Simulation summary

glassy InGaZnO4, H atom (of a hydroxyl; nearest O at 0.971 and 2.13 Å; its O has Ga at 1.89 Å (which has 4 O), Zn at 2.01 Å (5 O)) at interstitial H (charge +1; as a hydroxyl; nearest metals Zn at 2.2 Å, Ga at 2.4 Å, In at 2.7 Å, Ga at 2.8 Å and In at 2.9 Å)
functional: r2SCAN
remark: such values missed their lab check, which had only other elements; a learned potential made the glass
C_Q (e²qQ/h) of ²H: 0.282 MHz
quadrupolar asymmetry parameter ηQ: 0.04

thermally activated (plasma-free) ALD of Al3Ti on Al3Ti(110) with Al termination, half-cycles in the order TiI4, Al(C2H5)3, doses: 10 Pa for 2 s then 100 Pa for 10 s, with 5 s purges
functional: a mean-field microkinetic model on optB88-vdW//rev-vdW-DF2 (worse than guessing on published processes)
remark: this model missed its lab check; saturation is unsure, as dense layers rebuild the surface; etching, with solid C favoured; that may be false, as this functional puts deposition too far uphill; the amount may depend on the film's assumed reach; the co-reactant alone keeps depositing its own metal
net per-cycle Al growth at 400 °C: -11 atoms/nm²
net per-cycle Ti growth at 400 °C: -3.8 atoms/nm²

Mg at the Σ13 (510)[001] symmetric tilt grain boundary in fcc Cu, substitutional at a Cu site 2.2 Å from the GB plane, one solute per 0.98 nm²
functional: r2SCAN
remark: this method missed its lab check
segregation energy relative to a substitutional site in bulk Cu (negative = favorable segregation): -0.19 eV

an adlayer of C2H5 on Al-terminated γ-TiAl(110), 1.37 nm² cell
functional: optB88-vdW//rev-vdW-DF2
remark: not checked against measurements; the surface itself rearranges; at best metastable in rev-vdW-DF2; may be far too high, as forms that rebuild the surface were set aside
mean reaction energy per adsorbate for forming the adlayer from CH4(g) and H2(g), at 9.5 nm⁻²: 1.77 eV

polar orthorhombic (Pca21) Hf0.5Zr0.5O2 with Ca on 6.25% of the cation sites and compensating vacancies on 3.12% of the O sites, stress-free, one quasi-random Hf15Zr15Ca2O62 cell
functional: LDA
εr^S (static, mean): 22.9
static k value along the long a-axis at fixed strain: 20.0
static relative permittivity εr along the b axis at constant strain: 23.6
κ along the polar axis c (static, fixed strain): 25.2

gaseous Co(NHSi(NH2)3)Cp
functional: PBE0-D3(BJ)//ωB97X-D3(BJ)
remark: a ground state's spin is unsure
energy of the doublet relative to the quartet: 9.7 kJ/mol

gas-phase reaction TiF4(py) → TiF4 + pyridine, py: pyridine
functional: PBE0-D3(BJ)
remark: not checked against measurements
ΔH_diss(298 K) of the bond: 78.7 kJ/mol
molar reaction entropy Δ_rS_m at 298 K and 1 bar: 145 J/(mol K)

H/Si0.5Ge0.5(100)-(2×1) with two H per dimer, one on each atom, Cl atom (in Cl2Si; bonded to Si; one of 2 alike) of reacted SiCl2 (inserted into a surface Ge-Si bond), adsorption density 0.82 nm⁻²
functional: PBEsol ΔSCF on r2SCAN+rVV10 geometries
remark: not checked against measurements; one random arrangement of the alloy; other products may be lower
Cl 2p3/2 binding energy shift relative to Cl bonded to Si in gas-phase SiCl2: -2.11 eV

aqueous ligand substitution [CeF5(H2O)]²⁻ + F⁻ → [CeF6]³⁻ + H2O
functional: r2SCAN-D4/SMD//B3LYP-D4 with 12 explicit outer waters
remark: the same calculation in ωB97M-V/SMD missed its lab check; the method's mean absolute error on like measurements is 1.9 log units; Ce's f orbital was held fixed, which can move it by several kJ/mol
decadic logarithm of the complexation constant at 25 °C: 0.6

the gas-phase dissociative electron attachment e⁻ + La(iPrCp) → La + iPrCp⁻
functional: ωB97M-V//ωB97X-D3(BJ)
remark: not checked against measurements; a ground state's spin is unsure; spin-contaminated; an atom's spin-orbit lowering may be too small
thermochemical reaction threshold ΔE(0 K): 2.32 eV

amorphous oxide with a metal composition of In:Ga:Zn = 2:1:1, Ga atom (with a share of the trapped electrons; neighbours O at 1.85, 1.94 and 2.01 Å; nearest metal Ga at 2.64 Å; 1.59 Å from the defect) at an O vacancy (charge 0; the missing O was bonded to 1 In and 2 Ga; nearest metals Ga at 1.6 Å, Ga at 1.6 Å, In at 2.1 Å, Zn at 3.2 Å and In at 3.2 Å)
functional: r2SCAN
remark: not checked against measurements; a learned potential made the glass; with the core hole its sign may differ
initial-state ΔBE(Ga 1s) vs. the Ga mean in the defect-free film: 0.34 eV
initial-state Ga 1s core-level shift (CLS) from the same atom's binding energy in the pristine structure: 0.13 eV

(0001) surface of fluorinated α-Al2O3, 10.2 F atoms/nm², reaction AlI2* + F* + HI(g) → AlI3* + HF(g) at a top Al atom (originally bonded to 3 F and 3 O), on a reconstructed surface, cell area 1.37 nm²
functional: HSE06-D3(BJ)//r2SCAN+rVV10
remark: not checked against measurements; a state may be metastable; the starting site has a lower form; the surface has many rebuilt forms, and lower ones may exist
ΔE_uptake of the ligand: 1.16 eV